Simulation summary

Task: estimate the rev-vdW-DF2 result for the Ni(CH2CHCH2)2/NiAl(110) adsorption system (Al/Ni-terminated, 2.1 CH2CHCH2/nm² preadsorbed) (surface cell area 0.94 nm²).
Answer: net Bader charge on the adsorbate -1.32 e, work function change on adsorption -0.26 eV and highest harmonic wavenumber of the adsorbate 3143 cm-1

Q: What does rev-vdW-DF2 give for Rh(CH2CHCH2) on the Al/Rh-terminated (110) surface of RhAl at an initial Cl coverage of 3.0 atoms nm⁻² (surface cell area 1.01 nm²) (remark: the layer rearranges into a higher form than its reference, and a lower one may exist)?
A: The net Bader charge on the adsorbate is -0.43 e, the work function change on adsorption is -0.65 eV and the highest harmonic wavenumber of the adsorbate is 3123 cm-1.

Q: What does rev-vdW-DF2 give for Al(N(CH3)2)3 adsorbed on Al-terminated RuAl(100) precovered with 11.2 F per nm² (surface cell area 1.61 nm²) (remark: the layer rearranges into a higher form than its reference, and a lower one may exist; the search may have missed a lower arrangement of the layer)?
A: The net Bader charge on the adsorbate is 0.33 e, the work function change on adsorption is -1.34 eV and the highest harmonic wavenumber of the adsorbate is 3113 cm-1.

Task: estimate the r2SCAN+rVV10 result for dicobalt hexacarbonyl tert-butylacetylene adsorbed on Si(100)-(2×1), with one F on each dimer atom (adsorbed as the whole molecule, 0.42 per square nanometre).
Answer: net Bader charge on the adsorbate 0.01 e and vacuum level shift on adsorption -0.56 eV

Task: estimate the rev-vdW-DF2 result for IrH(PF3)4 adsorbed on Ir(111) with a precoverage of 5.6 NH nm⁻² (surface cell area 1.61 nm²) (remark: the layer has a lower arrangement that the search missed; the search may have missed a lower arrangement of the layer).
Answer: net Bader charge on the adsorbate -0.10 e, work function change on adsorption 0.13 eV and highest harmonic wavenumber of the adsorbate 1940 cm-1

Task: estimate the rev-vdW-DF2 result for H2O adsorbed on the (111) face of rhodium already covered with 1.9 cyclopentadienyl ligands per square nanometer (surface cell area 1.57 nm²).
Answer: net Bader charge on the adsorbate -0.07 e, work function change on adsorption 0.16 eV and highest harmonic wavenumber of the adsorbate 3696 cm-1

Task: estimate the rev-vdW-DF2 result for SiCl4 on EtCp-precovered (1.9 nm⁻²) Co/Si-terminated CoSi(100) (surface cell area 1.56 nm²).
Answer: net Bader charge on the adsorbate -0.06 e, work function change on adsorption -0.08 eV and highest harmonic wavenumber of the adsorbate 588 cm-1

Q: What does r2SCAN+rVV10 give for NF3 adsorbed on bare Pd(111) (coverage 0.95 per nm², intact) (remark: at best metastable, as a reacted form is lower in r2SCAN+rVV10)?
A: The net Bader charge on the adsorbate is -0.05 e and the work function change on adsorption is -0.21 eV.

Task: estimate the rev-vdW-DF2 result for MoO2Br2 on Mo3Si(110) with Si termination and an Cl precoverage of 7.4 per nm² (surface cell area 1.35 nm²) (remark: the layer rearranges into a higher form than its reference, and a lower one may exist).
Answer: net Bader charge on the adsorbate -0.44 e, work function change on adsorption 0.11 eV and highest harmonic wavenumber of the adsorbate 992 cm-1

Q: What does rev-vdW-DF2 give for TiF4 on Al3Ti(110) with Al termination and an H precoverage of 17.1 per nm² (surface cell area 1.4 nm²) (remark: the search may have missed a lower arrangement of the layer)?
A: The net Bader charge on the adsorbate is -0.39 e, the work function change on adsorption is 0.51 eV and the highest harmonic wavenumber of the adsorbate is 756 cm-1.

Task: estimate the rev-vdW-DF2 result for CH3NH adsorbed on Al/Cu-terminated η2-CuAl (001) (b < c < a axis convention).
Answer: net Bader charge on the adsorbate -0.86 e, work function change on adsorption (one adsorbate per 1.23 nm²) -0.33 eV and highest harmonic wavenumber of the adsorbate 3296 cm-1

Q: What does rev-vdW-DF2 give for Mo(CO)6 adsorbed on Mo(321) precovered with 10.8 NH per nm² (1.67 nm² cell)?
A: The net Bader charge on the adsorbate is -0.21 e, the work function change on adsorption is 0.40 eV and the highest harmonic wavenumber of the adsorbate is 2043 cm-1.

Task: estimate the rev-vdW-DF2 result for CHC(CH)N adsorbed on CoSi2(110) exposing both Co and Si atoms.
Answer: net Bader charge on the adsorbate -2.79 e, work function change on adsorption (one adsorbate per 1.21 nm²) -0.26 eV and highest harmonic wavenumber of the adsorbate 2986 cm-1

Task: estimate the rev-vdW-DF2 result for atomic F adsorbed on Ru/Si-terminated CsCl-type RuSi(110) precovered with 14.4 Ru per nm² (surface cell area 0.97 nm²) (remark: the surface itself rearranges; the program warned about an electronic state).
Answer: net Bader charge on the adsorbate -0.65 e, work function change on adsorption 0.13 eV and highest harmonic wavenumber of the adsorbate 305 cm-1

Task: estimate the rev-vdW-DF2 result for Ni(CH2CHCH2)Cp adsorbed on Ni/Si-terminated NiSi(111) precovered with 2.6 Si per nm² (surface cell area 1.16 nm²).
Answer: net Bader charge on the adsorbate -1.23 e and work function change on adsorption -0.81 eV

Q: What does rev-vdW-DF2 give for CH3CH(CH3)OH adsorbed on the (0001) surface of Ru precovered with 1.9 chd per nm² (1.59 nm² cell, chd: 1,3-cyclohexadiene)?
A: The net Bader charge on the adsorbate is -0.03 e, the work function change on adsorption is 0.00 eV and the highest harmonic wavenumber of the adsorbate is 3327 cm-1.

Q: What does rev-vdW-DF2 give for atomic H adsorbed on Al/Sc-terminated Al3Sc(111) precovered with 2.5 Me-amd per nm² (2.03 nm² cell, Me-amd: N,N'-dimethylacetamidinate)?
A: The net Bader charge on the adsorbate is -0.81 e, the work function change on adsorption is 0.00 eV and the highest harmonic wavenumber of the adsorbate is 1072 cm-1.

Q: What does rev-vdW-DF2 give for CH2C(O)CHCHCHCH* on Pt(111)?
A: The net Bader charge on the adsorbate is -0.04 e, the work function change on adsorption (one adsorbate per 1.29 nm²) is -0.48 eV and the highest harmonic wavenumber of the adsorbate is 3051 cm-1.

Q: What does rev-vdW-DF2 give for hydrogen adatom on Si-terminated TaSi2(10-12) bearing 11.8 preadsorbed Si atoms per square nanometre (surface cell area 1.53 nm²)?
A: The net Bader charge on the adsorbate is -0.61 e, the work function change on adsorption is -0.10 eV and the highest harmonic wavenumber of the adsorbate is 2058 cm-1.

Task: estimate the rev-vdW-DF2 result for Hf(cyclo[C(CH2)CHCHCHCH])(MeCp) adsorbed on Hf/N-terminated HfN(100) (remark: an adsorbate's ring lies on the surface, and has nearly left its metal).
Answer: net Bader charge on the adsorbate -0.80 e, work function change on adsorption (one adsorbate per 1.54 nm²) 0.11 eV and highest harmonic wavenumber of the adsorbate 3147 cm-1

Task: estimate the r2SCAN+rVV10 result for WF6 adsorbed on bare α-Al2O3(1-102) (coverage 0.82 per nm², intact) (remark: partly dissociated, with a bond stretched by over 18%; a bond of the surface opens).
Answer: net Bader charge on the adsorbate -0.67 e and vacuum level shift on adsorption 1.07 eV

Q: What does r2SCAN+rVV10 give for adsorbed SiH2I2 on fluorinated bixbyite-phase In2O3(111) with a bridging F density of 3.4 nm⁻² (adsorbed as the whole molecule, 0.56 per square nanometre) (remark: partly dissociated, with a bond stretched by over 18%; at best metastable, as a reacted form is lower in r2SCAN+rVV10; a bond of the surface opens)?
A: The net Bader charge on the adsorbate is 0.42 e and the vacuum level shift on adsorption is -0.22 eV.

Task: estimate the rev-vdW-DF2 result for cyclo[CH2CH2CH2CHCHCH] adsorbed on Si/Ti-terminated Ti5Si3(0001) (remark: the program warned about an electronic state).
Answer: net Bader charge on the adsorbate -0.59 e, work function change on adsorption (one adsorbate per 1.44 nm²) -0.64 eV and highest harmonic wavenumber of the adsorbate 3074 cm-1

Q: What does r2SCAN+rVV10 give for SiH2(NHtBu)2 adsorbed on a free monolayer of WSe2 (coverage 0.66 per nm², intact)?
A: The net Bader charge on the adsorbate is -0.01 e and the vacuum level shift on adsorption is -0.15 eV.